DFT results

At the r²SCAN+rVV10 shifted to the HSE06 gap level, C13H15N3O2S (P-1) shows a principal refractive index at 589 nm (36° from b) of 1.58, a n at 589 nm along the indicatrix axis 25° from the crystallographic c axis of 1.75 and a real part of the refractive index at 589 nm with the electric field 27° off the a axis of 1.87.

According to r²SCAN shifted to the HSE06 gap, Pb2MgO5 (Cmcm) has a refractive index n_a at 589 nm of 2.48, a refractive index n along [010] at λ = 589 nm of 2.43 and an index of refraction along c at a wavelength of 589 nm of 2.51.

According to r²SCAN shifted to the HSE06 gap, Li2CaZnF6 (R3) has a refractive index perpendicular to the c axis at 589 nm of 1.45 and an index of refraction along c at a wavelength of 589 nm of 1.44.

According to r²SCAN+rVV10 shifted to the HSE06 gap, Cd2ZnAsI3 (Pm) has a refractive index n_a at 589 nm of 2.51, an index of refraction along c at a wavelength of 589 nm of 2.55 and a refractive index n along [010] at λ = 589 nm of 2.62.

At the r²SCAN+rVV10 shifted to the HSE06 gap level, C8H9NO6 (Pc) shows a real part of the refractive index at 589 nm with the electric field 47° off the a axis of 1.59, a refractive index n along [010] at λ = 589 nm of 1.73 and a n at 589 nm along the indicatrix axis 41° from the crystallographic c axis of 1.81.

At the r²SCAN+rVV10 shifted to the HSE06 gap level, C17H14NOP (P-1) shows a real part of the refractive index at 589 nm with the electric field 36° off the a axis of 1.84, a principal refractive index at 589 nm (35° from b) of 1.86 and a n at 589 nm along the indicatrix axis 49° from the crystallographic c axis of 2.01.

According to r²SCAN+rVV10 shifted to the HSE06 gap, MnMoS4 (Cmm2) has a refractive index n_a at 589 nm of 4.63, a refractive index n along [010] at λ = 589 nm of 3.32 and an index of refraction along c at a wavelength of 589 nm of 4.28.

At the r²SCAN+rVV10 shifted to the HSE06 gap level, SrGeAs2 (C2/c) shows a n(589 nm, E ⊥ ab) of 3.63, a refractive index n along [010] at λ = 589 nm of 4.05 and a refractive index n_a at 589 nm of 4.05.

According to r²SCAN shifted to the HSE06 gap, Hg3(AsO4)2 (P21/c) has a real part of the refractive index at 589 nm with the electric field 21° off the a axis of 2.00, a refractive index n along [010] at λ = 589 nm of 2.05 and a n at 589 nm along the indicatrix axis 11° from the crystallographic c axis of 2.07.

At the r²SCAN+rVV10 shifted to the HSE06 gap level, KNaPuCl6 (P-31c) shows a refractive index perpendicular to the c axis at 589 nm of 1.72 and an index of refraction along c at a wavelength of 589 nm of 1.69.

At the r²SCAN shifted to the HSE06 gap level, CeHO (R-3m) shows a refractive index perpendicular to the c axis at 589 nm of 2.43 and an index of refraction along c at a wavelength of 589 nm of 2.53.

In the lab, K3Na(SO4)2 (P-3m1) shows a refractive index of 1.493 (glaserite, at 589 nm, in the basal plane) and a refractive index of 1.492 (aphthitalite, at 589 nm, along c). At the r²SCAN shifted to the HSE06 gap level, K3Na(SO4)2 (P-3m1) shows a refractive index perpendicular to the c axis at 589 nm of 1.55 and an index of refraction along c at a wavelength of 589 nm of 1.56.

At the r²SCAN shifted to the HSE06 gap level, Na3PO2S2 (Pbca) shows a refractive index n_a at 589 nm of 1.76, a refractive index n along [010] at λ = 589 nm of 1.81 and an index of refraction along c at a wavelength of 589 nm of 1.88.

At the r²SCAN+rVV10 shifted to the HSE06 gap level, FrScS2 (R-3m) shows a refractive index perpendicular to the c axis at 589 nm of 2.56 and an index of refraction along c at a wavelength of 589 nm of 2.46.

According to r²SCAN+U shifted to the HSE06 gap, hematophanite-type Pb4Fe3O8Br has a refractive index perpendicular to the c axis at 589 nm of 2.63 and an index of refraction along c at a wavelength of 589 nm of 2.60.

According to r²SCAN+U+rVV10 shifted to the HSE06 gap, Mn3F8·12H2O (P-1) has a real part of the refractive index at 589 nm with the electric field 32° off the a axis of 1.43, a principal refractive index at 589 nm (24° from b) of 1.51 and a n at 589 nm along the indicatrix axis 31° from the crystallographic c axis of 1.55.